{"formula": "a free-standing (111) film of 3 cation layers cut from polar orthorhombic (Pca21) HfO2", "case": "polar axis c, with 1 × (OH⁻ added on the positive face and H⁺ added on the negative face) per 45 Å² cell", "xc": "PBEsol on r²SCAN+rVV10 geometries", "remark": "not checked against measurements", "surface formation energy (mean of both faces, relative to the crystal and free H2O at 0 K) [J m⁻²]": 1.00, "total energy referenced to the bulk monoclinic (P21/c) crystal and isolated H2O molecules at T = 0 K [meV per cation]": 529.1, "ΔE_bulk of the parent phase relative to the m-phase (P21/c) [meV per cation]": 60.0, "total-energy change per pair of compensating surface charges, relative to the bare film, with H2O consumed (negative if favored) [eV]": -1.916}
{"formula": "W(110) (clean surface)", "case": "reaction [C2H3O2]* + Mo(C6H6)2 → [C2H3O2]Mo(C6H6)* + C6H6 at a full inhibitor layer of acetic acid (bound by AcOH → C2H3O2* + ½ H2; 7.4 per nm²), 1.48 nm² cell, gas at 10 Pa", "xc": "transition-state theory on rev-vdW-DF2//r²SCAN+rVV10", "remark": "not checked against measurements; a lower path may exist; a structure isn't fully relaxed; from a constrained structure, not a true saddle; with estimated vibrations", "log10 of the net rate per site in s⁻¹ at 150 °C, ignoring competing reactions": -24.9, "log10 of the net rate per site in s⁻¹ at 250 °C, ignoring competing reactions": -20.2, "log10 of the net rate per site in s⁻¹ at 350 °C, ignoring competing reactions": -17.1}
{"formula": "gas-phase dissociation WCp(CO) → W(CO) + Cp", "xc": "ωB97M-V//ωB97X-D3(BJ)", "remark": "not checked against measurements; a ground state's spin is unsure", "BDE at 0 K [eV]": 4.72}
{"formula": "gas-phase dissociative ionization e⁻ + Ni(EtCp) → Ni⁺ + EtCp + 2 e⁻", "xc": "PBE0-D3(BJ)//ωB97X-D3(BJ)", "remark": "not checked against measurements", "minimum energy thermochemically required for the reaction at 0 K [eV]": 10.39}
{"formula": "gaseous toluene", "case": "C atom (bonded to H and 2 C; the 3rd highest in binding energy of 3 such; one of 2 alike), isolated molecule", "xc": "RPBE ΔSCF on r²SCAN+rVV10 geometries", "C 1s core ionization energy (vacuum-level reference, calibrated using one measured peak) [eV]": 289.95, "shift in C 1s core ionisation energy relative to carbon attached to 4 H in CH4 gas [eV]": -0.89}
{"formula": "gas-phase ion-pair formation e⁻ + GaEt2Cl → GaEtCl⁻ + C2H5⁺ + e⁻", "xc": "r²SCAN-D4//ωB97X-D3(BJ)", "remark": "not checked against measurements", "minimum energy thermochemically required for the reaction at 0 K [eV]": 9.22}
{"formula": "alpha-quartz silicon(IV) oxide", "case": "point defect Ir_Si, charge -3, spin 1, about C1 symmetry, nucleus: Ir with 4 O at 1.91 to 2.18 Å and 1 Si at 2.23 Å, part of the defect and with the most spin", "xc": "hybrid DFT (HSE06)", "remark": "transition-metal guests' couplings missed their lab check; the ground state is unsure; much of the isotropic part may be the PAW potential's error; the PAW potential made test molecules' isotropic parts too large; the orbital term is left out, and may be large; the isotropic part lacks core polarization; in a test radical the isotropic part was over 25% off the all-electron value", "isotropic ¹⁹³Ir hyperfine coupling a [MHz]": 91.8}
{"formula": "Ni substitution for Si at the (111) TB in MnP-type NiSi", "case": "one antisite atom per 1.14 nm²", "xc": "RPBE", "remark": "not checked against measurements; the antisite atom relaxes over 1 Å off that site", "minimum segregation energy over all sites, relative to a substitutional site in bulk NiSi (negative if bound) [eV]": -0.89}
{"formula": "CH2NH2* → CHNH2* + H* on Al/Sc-terminated Al3Sc(111)", "xc": "r²SCAN+rVV10//rev-vdW-DF2", "remark": "not checked against measurements", "energy change of the surface reaction, each species adsorbed on its own [eV]": -0.27}
{"formula": "isolated slab with 5 metal-atom layers built from bulk ferroelectric Pca21 Hf0.5Zr0.5O2 in the (111) orientation", "case": "polar axis c, Hf and Zr in alternate planes, with 1 H2O taken up on each face and 1 × (H⁺ taken off on the positive face and H⁺ added on the negative face) per 45 Å² cell", "xc": "r²SCAN+rVV10", "remark": "not checked against measurements", "effective coordination number (ECoN) of cation layer 1 from the positive polar face": 6.0, "effective coordination number (ECoN) of cation layer 2 from the positive polar face": 6.7, "effective coordination number (ECoN) of cation layer 3 from the positive polar face": 6.8, "effective coordination number (ECoN) of cation layer 4 from the positive polar face": 6.8, "effective coordination number (ECoN) of cation layer 5 from the positive polar face": 6.3}
{"formula": "reaction B2* → 2 B* on Al-terminated Al3Ta(110)", "xc": "harmonic transition-state theory on RPBE//rev-vdW-DF2", "log10 k_fwd (s⁻¹) at 200 °C": -9.8, "log10 k_fwd (s⁻¹) at 300 °C": -5.8, "log10 k_fwd (s⁻¹) at 400 °C": -3.0, "log10 of the reverse rate constant in s⁻¹ at 300 °C, per site at unit coverages": 8.6}
{"formula": "O_i in a-In-Zn-O (In:Zn = 1:1)", "case": "at a site where it rests at charge 0 as a peroxide ion, with O bonded to Zn at 2.04 Å, In at 2.19 Å, In at 2.21 Å, and O bonded to Zn at 2.16 Å, In at 2.23 Å", "xc": "DFT (r2SCAN)", "remark": "a learned potential made the glass; not checked against measurements, and a related check on crystals missed; one site in one model; in a larger cell the conduction band may take its electrons", "(0/2−) defect level above the top of the valence band [eV]": 0.40}